First-principles data

technetium(V) oxide (C2/c, #15) | DFT (r2SCAN) | bulk resistivity times mean free path along the axis where the product is largest 51.2 ×10⁻¹⁶ Ω m²
AgPt2Ge4 (C2/m, #12) | DFT (r2SCAN) | bulk resistivity times mean free path along the axis where the product is largest 26.4 ×10⁻¹⁶ Ω m²
Y4As3Te (P63/mmc, #194) | r2SCAN+rVV10 | bulk resistivity times mean free path along the axis where the product is largest 153 ×10⁻¹⁶ Ω m²
In3Ti2Zr3 (P63/mcm, #193) | DFT (r2SCAN) | bulk resistivity times mean free path along the axis where the product is largest 42.9 ×10⁻¹⁶ Ω m² | current spin polarization -29 %
Fe2Pd7Pt2 (P-1) | DFT (r2SCAN) | bulk resistivity times mean free path along the axis where the product is largest 16.1 ×10⁻¹⁶ Ω m² | current spin polarization 63 %
Pt4PdRh4 (I4/mmm, #139) | DFT (r2SCAN) | bulk resistivity times mean free path along the axis where the product is largest 6.74 ×10⁻¹⁶ Ω m² | current spin polarization 22 %
FeAl3Si2 (Pbcn) | DFT (r2SCAN) | bulk resistivity times mean free path along the axis where the product is largest 38.4 ×10⁻¹⁶ Ω m²
SnAgPd14 (P4/mmm, #123) | DFT (r2SCAN) | bulk resistivity times mean free path along the axis where the product is largest 11.6 ×10⁻¹⁶ Ω m²
CuNiLa (P-6m2, #187) | DFT (r2SCAN) | bulk resistivity times mean free path along the axis where the product is largest 17.0 ×10⁻¹⁶ Ω m²
AlVTa (Amm2, #38) | DFT (r2SCAN) | bulk resistivity times mean free path along the axis where the product is largest 71.5 ×10⁻¹⁶ Ω m²
GaCr3VSe8 (R3m) | DFT (r2SCAN) | bulk resistivity times mean free path along the axis where the product is largest 198 ×10⁻¹⁶ Ω m² | current spin polarization 67 %
Pt2Ga (Pnma) | DFT (r2SCAN) | bulk resistivity times mean free path along the axis where the product is largest 26.7 ×10⁻¹⁶ Ω m²
Y2NiPt3Al4 (P-4m2) | DFT (r2SCAN) | bulk resistivity times mean free path along the axis where the product is largest 29.4 ×10⁻¹⁶ Ω m²
AlZn4Ba2Si3 (P-4m2, #115) | DFT (r2SCAN) | bulk resistivity times mean free path along the axis where the product is largest 126 ×10⁻¹⁶ Ω m²
BaMn4O8 (I4/m) | r2SCAN+U | bulk resistivity times mean free path along the axis where the product is largest 252 ×10⁻¹⁶ Ω m² | current spin polarization 100 %
GaCaSr2 (I-4, #82) | DFT (r2SCAN) | bulk resistivity times mean free path along the axis where the product is largest 89.4 ×10⁻¹⁶ Ω m² | current spin polarization 99 %
La8AsTe4S3 (R-3m, #166) | r2SCAN+rVV10 | bulk resistivity times mean free path along the axis where the product is largest 75.9 ×10⁻¹⁶ Ω m²
Sn2AuCa (Cmcm, #63) | DFT (r2SCAN) | bulk resistivity times mean free path along the axis where the product is largest 26.5 ×10⁻¹⁶ Ω m²
SnRuU (P-62m, #189) | DFT (r2SCAN) | bulk resistivity times mean free path along the axis where the product is largest 94.6 ×10⁻¹⁶ Ω m²
La4IrTeS2 (P2/m) | r2SCAN+rVV10 | bulk resistivity times mean free path along the axis where the product is largest 44.3 ×10⁻¹⁶ Ω m²
Ra4PoI5 (Immm, #71) | r2SCAN+rVV10 | bulk resistivity times mean free path along the axis where the product is largest 337 ×10⁻¹⁶ Ω m²
Al3W2Sc4C3 (C2/c, #15) | DFT (r2SCAN) | bulk resistivity times mean free path along the axis where the product is largest 70.0 ×10⁻¹⁶ Ω m²
AuRh5Ti2 (Pbam, #55) | DFT (r2SCAN) | bulk resistivity times mean free path along the axis where the product is largest 15.1 ×10⁻¹⁶ Ω m²
NbGa2Ba3O9 (P-3m1, #164) | DFT (r2SCAN) | bulk resistivity times mean free path along the axis where the product is largest 544 ×10⁻¹⁶ Ω m² | current spin polarization -100 %